Calculated properties

Formula	Symmetry	Method	Bulk modulus [GPa]
Rh2NiCa2	Immm	r²SCAN	90